- isolated neutral Se–Ru diatomic system, lowest state identified, atoms colliding head-on, vs. initial relative kinetic energy: scalar-relativistic PBE0 (remark: not checked against measurements) distance of closest approach at 1000 eV 0.632 angstrom, distance of closest approach at 3000 eV 0.457 angstrom
- SiO$_{2}$/Si$_{0.75}$Ge$_{0.25}$(110) stack with the Si$_{0.75}$Ge$_{0.25}$ coherently strained to silicon, Ge atom (bonded to 2 Si at 2.42 to 2.53 Å and 1 Ge at 2.47 Å; 2.0 Å from the defect's centre; 6.3 Å into the Si0.75Ge0.25 from the interface) at a Si vacancy (charge 0; 4.5 Å into the Si0.75Ge0.25 from the interface) in a stack: PBEsol ΔSCF on HSE06 geometries (remark: atoms' shifts narrowly missed their lab check; one small model of the interface) Ge 2p CLS vs. the mean BE in the defect-free Si$_{0.75}$Ge$_{0.25}$ interior -0.04 eV, Ge 2p core-level shift in the initial-state approximation, relative to the average for atoms inside the Si$_{0.75}$Ge$_{0.25}$ in the absence of the defect 0.15 eV, ΔE$_{B}$(Ge 2p), final-state component, referred to the average line inside the Si$_{0.75}$Ge$_{0.25}$ in the defect-free structure -0.19 eV
- antipolar o-HfO$_{2}$ (Pbca) with 6.25% Cd cation substitution compensated by 3.12% vacancies on the O sublattice, zero stress, one Hf$_{30}$Cd$_{2}$O$_{62}$ special quasirandom structure (SQS): HSE06 on r²SCAN+rVV10 geometries (remark: not checked against measurements) calculated band-gap energy (counting any defect levels) 4.7 eV
- adsorbate-free Ru(0001), Cl atom (bonded to 3 Ru of the surface) of reacted AlCl3 (split into AlCl2 (on Ru) and Cl (on Ru)), surface coverage 0.99 nm⁻²: r²SCAN on r²SCAN+rVV10 geometries (remark: other products may be lower) Bader charge on Cl in the ground state -0.46 e, Bader charge of Cl with the core hole (hole charge included) -0.02 e, Bader electrons gained by the adsorbate upon core-hole creation (overestimates the charge transfer) 0.60
- the reaction Ir(CH3C(O)CHC(CH2)O)(acac)2* → Ir(acac)2* + CH3C(O)CHC(CH2)O* on Al/Ir-terminated IrAl(110), acac: acetylacetonate: harmonic transition-state theory on optB88-vdW//rev-vdW-DF2 (remark: the same calculation in rev-vdW-DF2 missed its lab check on barriers; the barrier may be far too high, as the path may not begin at the reactant's lowest pose; only an estimate, as no saddle converged) log10(k$_{1}$/s⁻¹), forward step, T = 200 °C 13.0, log10(k$_{1}$/s⁻¹), forward step, T = 300 °C 13.1, log10(k$_{1}$/s⁻¹), forward step, T = 400 °C 13.1, log10(k$_{rev}$/s⁻¹) at 300 °C, per site at unit coverages 2.5
- zinc-blende GaAs in F-43m, Cr on Ga's site, charge -1, 4 unpaired electrons, no free-carrier scattering, 1e20 defects/cm³: HSE06 (partly with r²SCAN force constants) + T-matrix and Boltzmann transport (remark: the same calculation in r2SCAN missed its lab check on dopants that give free carriers; leaves out scattering by the defect's spin or reorientation; rough, as its electronic state depends on the k-points) LTC at room temperature with the defect modelled solely by its mass difference ΔM 44.7 W/m-K
- monoclinic ZrO2 in P21/c, Mg on Zr's site next to interstitial H, in its lowest form at each charge: hybrid DFT (HSE06) (remark: the pair may not be bound; not checked against measurements) variation in defect formation energy with Fermi level at the top of the valence band, charge state -3, isotropic volume change of -1.5% 125 meV, variation in defect formation energy with Fermi level at the top of the valence band, charge state -3, isotropic volume change of +1.5% -70 meV, ΔE$_{form}$ (+2% biaxial strain, (001) plane, q = -3, E$_{F}$ at VBM) -332 meV, formation energy change ΔE$_{form}$ at the VBM for defect charge -3 (uniaxial stress ∥ [100], -1% strain) 166 meV, formation energy change ΔE$_{form}$ at the VBM for defect charge -3 (uniaxial stress ∥ [100], +1% strain) -155 meV
- Ru(C$_{6}$H$_{6}$)* dissociation to Ru* + C$_{6}$H$_{6}$* over Al-terminated RuAl(100): optB88-vdW//rev-vdW-DF2 (remark: this method puts whole depositions too far uphill) reaction energy for separately adsorbed reactants and products 1.01 eV
- dissociation of adsorbed AlI into adsorbed Al and I on Cu(111): harmonic transition-state theory on RPBE//rev-vdW-DF2 (remark: an earlier saddle may be higher) log10(k$_{1}$/s⁻¹), forward step, T = 200 °C 4.9, log10(k$_{1}$/s⁻¹), forward step, T = 300 °C 6.3, log10(k$_{1}$/s⁻¹), forward step, T = 400 °C 7.3, log10(k$_{rev}$/s⁻¹) at 300 °C, per site at unit coverages 12.2, log10 of the reactive sticking coefficient at 300 °C 0.0
- low-density amorphous InGaZnO$_{4}$ (5.53 g/cm³), O atom (bonded to 1 Ga and 2 Zn; to 1 In, 1 Ga and 2 Zn without the defect; 3.33 Å from the defect) at interstitial H (charge -1; as H on metal; nearest metals In at 1.7 Å, Zn at 2.7 Å, In at 2.7 Å, Zn at 3.9 Å and Ga at 3.9 Å): DFT (r2SCAN) (remark: not checked against measurements; a learned potential made the glass; usually not the lowest form at this charge; includes a lasting rearrangement of the glass; without the cell's charged background, about 0.2 eV higher per unit of positive charge; with the core hole its sign may differ) initial-state O 1s core-level binding energy shift relative to the O average in the defect-free film 0.18 eV, initial-state ΔBE(O 1s) vs. the same atom without the defect -0.16 eV
- anatase TiO2 with 1 Si for Ti in 8 formula units, (001) film at +2% biaxial strain, space group P-42m, the ideal anatase cell's axes a ≤ b: DFT-PBEsol (remark: the same calculation in PBEsol on the r2SCAN+rVV10 structure missed its lab check) aa component of the electronic dielectric tensor 6.43, high-frequency dielectric constant along b 6.43, cc component of the high-frequency dielectric tensor ε$_{∞}$ 6.14
- Si$_{2}$Cl$_{6}$ adsorbed on chlorinated m-HfO$_{2}$(-111) (2.3 nm⁻² terminal Cl, 6.9 nm⁻² bridging Cl), coverage 0.76 × 10¹⁴ cm⁻², molecular state: rev-vdW-DF2//r²SCAN+rVV10 (remark: not checked against measurements) adsorption energy, negative when adsorption is favourable -0.40 eV
- AlEt3 adsorbed on bare Si(100), with buckled dimers (p(2×2)), coverage 0.85 per nm², intact: HSE06-D3//r²SCAN+rVV10 (remark: the same calculation in r2SCAN+rVV10 missed its lab check; counts from the monomer, though the vapour can be largely dimers; at best metastable, as a reacted form is lower in r2SCAN+rVV10) adsorption energy, negative when adsorption is favourable -1.58 eV
- methylated amorphous SiO2 (a model of SiOCH), with 2.8 Si-CH3 and 1.4 OH per nm², reaction [C4H10O3Si]H* + Ru(EtCp)2 → [C4H10O3Si]Ru(EtCp)* + EtCpH (Ru(EtCp)2 = bis(ethylcyclopentadienyl)ruthenium) at a full inhibitor layer of butyltrihydroxysilane (bound by Si(nBu)(OH)3 → SiC4H11O3* + H*; 2.8 per nm²), less one molecule per cell,, 1.45 nm² cell: ωB97M-V//r²SCAN+rVV10 (remark: not checked against measurements; one patch of a glass that a learned potential made; the separated products may be too high; the slab may have a lower form) energy of the separated products relative to the separated reactants 1.67 eV
- CuAl$_{2}$ in I4/mcm, one C atom captured by the Cu monovacancy, C neighboring 5 Al, incl. Cu vacancy formation, μ_C from CH$_{4}$ with H$_{2}$ as product, μ_Cu from pure Cu: PBEsol on rescaled r²SCAN geometries (remark: not checked against measurements) energy of solution ΔE$_{sol}$ (ZPE not included) 3.44 eV, energy of solution corrected for zero-point vibrations using r2SCAN frequencies 2.89 eV
- TiCl$_{4}$ on clean β-Ga$_{2}$O$_{3}$(010), coverage 0.73 × 10¹⁴ cm⁻², molecular state: ωB97M-V//r²SCAN+rVV10 (remark: not checked against measurements; partly dissociated, with a bond stretched by over 18%; the surface is metastable, as it has a lower form; a bond of the surface opens) adsorption energy, negative when adsorption is favourable -3.47 eV
- zincblende Ge$_{0.5}$Si$_{0.5}$, Be$_{\mathrm{Ge}}$ center, ordered structure, -2 charge state: DFT (r2SCAN) d_Be–Si (4 nearest Si) 2.21 angstrom, radial force constant k$_{r}$ between Be and each of its 4 nearest Si neighbours 5.7 eV/Å²
- SO$_{2}$ → SO + O (gas phase): ωB97M-V//ωB97X-D3(BJ) (remark: not checked against measurements) ΔE$_{diss}$(0 K) 5.52 eV
- amorphous Si3N4 with 4.3 NH2 and 4.3 NH per nm², reaction N-H* + MoCl5 → N-MoCl4* + HCl at a full inhibitor layer of butylamine (bound by BuNH2 → C4H11N*; 1.7 per nm²), less one molecule per cell,, 1.16 nm² cell, gas at 10 Pa: transition-state theory on HSE06-D3(BJ)//r²SCAN+rVV10 (remark: not checked against measurements; an unconfirmed saddle; its edge-sharing tetrahedra may be unusually reactive; its electronic state is in doubt; one patch of a glass that a learned potential made; the slab has a lower form; with estimated vibrations) log10 k$_{r}$ (reverse reaction, k$_{r}$ in s⁻¹) at 400 °C 10.5
- dissociative electron attachment to gas-phase GeH(GeH$_{3}$) producing GeH⁻ and GeH$_{3}$: B2GP-PLYP-D3(BJ)//ωB97X-D3(BJ) (remark: not checked against measurements) thermodynamic threshold energy at 0 K 1.29 eV
- reaction star-C4* → CCC* + C* on Al/Rh-terminated RhAl(110), star-C4: three bare carbon atoms around a fourth: rev-vdW-DF2 (remark: not checked against measurements) reaction energy for separately adsorbed reactants and products -0.57 eV
- perovskite SrTiO$_{3}$ with 1 Ga and 1 Nb both substituting for Ti per 4 formula units, most stable configuration found, fully relaxed, P4/m symmetry, pseudocubic a ≤ b ≤ c: DFT (LDA) (remark: not checked against measurements; functionals disagree on whether it's polar; omits the quantum motion that keeps real SrTiO3 non-polar; includes local shifts around the defects) ionic polarization calculated from formal charges 0.0 μC cm⁻²
- gaseous V(OH)3, name: trihydroxovanadium: binary-encounter-Bethe (BEB) theory on Hartree-Fock orbitals with an ωB97M-V threshold (remark: not checked against measurements; Hartree-Fock's electronic state may differ from DFT's) peak electron-impact total ionization cross section (TICS) 8.59 Å², E(σ$_{max}$) for electron-impact ionization 98 eV
- Si(001) channel with Al-doped HfO$_{2}$/SiO$_{2}$ as gate dielectric, O atom (bonded to 2 Hf at 1.88 to 1.98 Å with an angle of 136°; 4.0 Å into the amorphous HfO2 from the SiO2/HfO2 interface nearest the channel's upper face) in a stack: hybrid DFT (HSE06) (remark: one small model of the interface) q$_{IAO}$(O) in the ground state -0.69 e
- isolated neutral In–Re diatomic system, screened-to-unscreened ratio of the internuclear potential, for the lowest state found: scalar-relativistic r²SCAN (remark: not checked against measurements) screening function χ at an internuclear separation of 0.4 Å 0.0615, screening function χ at an internuclear separation of 0.45 Å 0.0478, screening function χ at an internuclear separation of 0.5 Å 0.0378, screening function χ at an internuclear separation of 0.6 Å 0.0247, screening function χ at an internuclear separation of 0.7 Å 0.0165, screening function χ at an internuclear separation of 0.8 Å 0.0111
- F substituting for one Si atom in the top layer of the Co/Si-terminated CoSi(100) surface, F moves off-site on relaxation: RPBE on rescaled rev-vdW-DF2 geometries (remark: the same calculation in rev-vdW-DF2 missed its lab check on pure metals) segregation energy relative to the equivalent site 4.4 Å below the surface (negative if this site is favored) -3.05 eV
- H-covered Si(001)-2×1, strained by −1.5% in its plane, neutral Sn atom on Si's site, 2.29 nm² cell: r²SCAN+rVV10 (remark: this method missed its lab check) segregation energy from the ninth atomic layer to the top atomic layer (negative if favourable) -0.19 eV, segregation energy from the ninth atomic layer to the second atomic layer (negative if favourable) -0.18 eV, segregation energy from the ninth atomic layer to the third atomic layer (between the dimer rows) (negative if favourable) -0.26 eV, segregation energy from the ninth atomic layer to the third atomic layer (under a dimer row) (negative if favourable) 0.05 eV, segregation energy from the ninth atomic layer to the fourth atomic layer (between the dimer rows) (negative if favourable) -0.21 eV, segregation energy from the ninth atomic layer to the fourth atomic layer (under a dimer row) (negative if favourable) 0.16 eV
- polar orthorhombic (Pca21) HfO2 with Ce on 6.25% of the cation sites, (111) film at -2% biaxial strain, one quasi-random Hf30Ce2O64 cell, uniform polarization reversal with the polar and spacer layers swapping roles: DFT-PBEsol (remark: the same calculation in r2SCAN+rVV10 missed its lab check; real films switch at far lower fields) forward intrinsic coercive field (maximum-slope estimate from the switching path) 11.9 MV/cm, intrinsic coercive field from the maximum slope of the switching path, backward 11.6 MV/cm
- amorphous phase of In-Ga-Zn-O with 1:3:2 cation stoichiometry, Ga atom (with a share of the trapped electrons; neighbours O at 1.88, 1.89 and 1.90 Å; nearest metal Ga at 2.48 Å; 1.66 Å from the defect) at an O vacancy holding one H (charge -1; as H on metal; the missing O was bonded to 1 In and 2 Ga; nearest metals Ga at 1.5 Å, Ga at 1.7 Å, In at 2.7 Å, Zn at 3.1 Å and In at 3.5 Å): HSE06 on r²SCAN geometries (remark: such values missed their lab check; a learned potential made the glass; metals trap two of the electrons, and in HSE06 such forms are almost never as stable as charge +1) ⁷¹Ga QCC (C_Q) -20.7 MHz, quadrupole asymmetry parameter η 0.27
- gas-phase dissociative ionization e⁻ + SiMe2(NMe2) → SiMe2⁺ + NMe2 + 2 e⁻: r²SCAN-D4//ωB97X-D3(BJ) (remark: not checked against measurements) thermodynamic threshold energy at 0 K 10.46 eV
- amorphous Al$_{2}$O$_{3}$ with 7.2×10¹⁴ OH/cm², reaction OH* + OctSH → C8H17S* + H2O (OctSH = 1-octanethiol), surface cell area 2.22 nm²: HSE06-D3(BJ)//r²SCAN+rVV10 (remark: r2SCAN+rVV10 missed its lab check on barriers; a lower path may exist; one patch of a glass that a learned potential made; the slab has a lower form) energy barrier with respect to the adsorbed state 1.14 eV, transition-state level, with the zero of energy at the separated reactants -0.28 eV
- clean AlN(10-10) surface, S atom (in F3S; bonded to 3 F, and to N of the surface) of reacted SF6 (split into F3S (on N) and 3 × F (on Al)), surface coverage 1.08 nm⁻²: r²SCAN+rVV10 (remark: other products may be lower) d$_{min}$(S–F) 1.51 angstrom, longest S–F bond length 1.52 angstrom, length of the S-N bond to the substrate 1.44 angstrom, height h above the top non-H atom of the adsorbate-free slab 1.7 angstrom